Computed values

According to r2SCAN, a Ta/AlGaAs2(001) Schottky contact has an interface energy per unit area of 0.748 J m⁻².

At the r2SCAN+rVV10 level, cubic AcH2(111) on top of rhombohedral RbTbSe2(0001) shows a shortest film–substrate distance of 2.97 Å and an interface dipole of 1.39 eV.

According to r2SCAN+rVV10 with HSE06 band edges, an α-CaF2(110)/orthorhombic Sb2S3(100) stack has a valence band step from Sb2S3 to CaF2 of -3.60 eV and a conduction band step from Sb2S3 to CaF2 of 4.11 eV.

According to HSE06 with r2SCAN's spin-orbit shift, monolayer Ca(OH)2 stacked on monolayer BiTeBr has a calculated bandgap of BiTeBr of 1.41 eV and a calculated bandgap of Ca(OH)2 of 5.13 eV.

According to r2SCAN+rVV10, wurtzite-stannite Cu2CdSiS4(010) on top of trigonal Mg3Nb6O11(10-10) has a work of separation per unit area of 0.985 J m⁻², a shortest film–substrate distance of 1.93 Å and an interface dipole of -0.306 eV.

According to r2SCAN+rVV10, α-Tl(10-10) on top of tetragonal Sr3Ti2O7(001) (remark: this method failed a lab check: work of separation) has a work of separation per unit area of 0.526 J m⁻².

According to r2SCAN+rVV10, orthorhombic LaFeO3(100) on top of cubic SrTiO3(110) has a work of separation per unit area of 2.90 J m⁻², a shortest film–substrate distance of 1.91 Å and an interface dipole of 0.132 eV.

At the r2SCAN+rVV10 with HSE06 band edges level, PdSe2 monolayer on a Pb(100) electrode (remark: this method failed a lab check: a barrier's change between two contacts, against spectra) shows an n-type barrier height of 0.711 eV and a p-type barrier height of 1.53 eV.

At the HSE06 + spin-orbit coupling level, an InSb/GaSb heterostructure, (001) orientation, at the in-plane lattice constant of In0.5Ga0.5Sb shows a conduction band step from InSb to GaSb of -0.0103 eV, a valence band step from GaSb to InSb of 0.00939 eV, a calculated bandgap of InSb of 0.117 eV and a calculated bandgap of GaSb of 0.116 eV. In experiments on the interface of GaSb with InSb, the valence band offset is 0.1 eV (in size).

At the r2SCAN+rVV10 level, trigonal Ni2In3(0001) on top of MgCu2-type HfMo2(100) shows a work of separation per unit area of 3.53 J m⁻², a shortest film–substrate distance of 2.34 Å and a work function of Ni2In3 minus that of HfMo2 of 0.568 eV.

According to r2SCAN+rVV10, tetragonal Rb2HgO2(101) on top of monoclinic Ga2Se3(010), coincidence cell 2 has a work of separation per unit area of 0.510 J m⁻², a shortest film–substrate distance of 1.82 Å and an interface dipole of -1.88 eV.

According to r2SCAN+rVV10, Fm-3m Li2Se(110) on C2/m Ga2O3(100) has a work of separation per unit area of 0.683 J m⁻², a shortest film–substrate distance of 2.02 Å and an interface dipole of 0.0208 eV.